Calculated properties

## Mo-for-Ru substitution in amorphous Ru50Ti50, averaged over sites
DFT (r2SCAN) results
remark: this method missed its lab check; a learned potential made the glass; sites were chosen for an easy hop of the host's atom
activation energy of the vacancy hop relative to Ru's own (barrier difference less binding): -0.02 eV